Computed values

crystal & functional & remark & result \\
\hline
Na$_{3}$AgO$_{2}$(110) grown on monoclinic Ga$_{2}$O$_{3}$(100) & r²SCAN+rVV10 & - & interface separation energy 1.28 J/m2; closest atomic contact across the interface 1.89 Å; interfacial dipole shift -2.48 eV \\
Fd-3m Si(110) on Pmc21 InGaN2(100) [wurtzite (11-20)] & r²SCAN+rVV10 & - & interface separation energy 2.47 J/m2; closest atomic contact across the interface 1.74 Å; interfacial dipole shift 0.982 eV \\
SrMg(110) grown on SrF$_{2}$(110) & r²SCAN+rVV10 & this method failed a lab check: work of separation & interface separation energy 0.890 J/m2 \\
Ni(001)–rock salt-type TiN(110) interface & r²SCAN+rVV10 & - & work of interfacial separation per unit area 3.91 J/m2; work of adhesion W$_{ad}$ (at most 2γ_metal) 3.91 J/m2; Young contact angle θ$_{Y}$ 70.1 degrees; interface distance d$_{int}$ 1.95 Å \\
ScPd$_{3}$(100) grown on cubic GaN(100), lattice match 2 & r²SCAN+rVV10 & this method failed a lab check: work of separation & interface separation energy 3.99 J/m2 \\
W(110)–La-terminated X1 oxyorthosilicate-type La$_{2}$SiO$_{5}$(010) interface & r²SCAN+rVV10 & this method failed a lab check: a work of adhesion's change between two substrates & work of interfacial separation per unit area 1.33 J/m2; work of adhesion W$_{ad}$ (at most 2γ_metal) 1.33 J/m2; Young contact angle θ$_{Y}$ 131 degrees \\
NaTmS$_{2}$(10$\bar{1}$1) grown on FeSe$_{2}$(010) & r²SCAN+rVV10 & - & interface separation energy 0.603 J/m2; closest atomic contact across the interface 2.26 Å; interfacial dipole shift -1.29 eV \\
c-BN(100) grown on Ba$_{2}$MgWO$_{6}$(100) & r²SCAN+rVV10 & - & interface separation energy 2.38 J/m2; closest atomic contact across the interface 1.36 Å; interfacial dipole shift 0.997 eV \\
Im-3m Li(100) on P4/mmm TiAlN2(001) [rock salt (100)] & r²SCAN+rVV10 & - & interface separation energy 1.58 J/m2; closest atomic contact across the interface 2.01 Å; work function difference (film minus the substrate) 1.36 eV \\
P4/nmm BiOCl(001) on F-43m GaAs(110) & r²SCAN+rVV10 & - & interface separation energy 0.272 J/m2; closest atomic contact across the interface 3.08 Å; interfacial dipole shift 0.0728 eV \\
Mo$_{2}$N(100) grown on BaSnO$_{3}$(100), lattice match 2 & r²SCAN+rVV10 & this method failed a lab check: work of separation & interface separation energy 3.11 J/m2 \\
SrF$_{2}$(110) grown on MgB$_{7}$(001), lattice match 2 & r²SCAN+rVV10 & - & interface separation energy 0.859 J/m2; closest atomic contact across the interface 1.54 Å; interfacial dipole shift -2.02 eV \\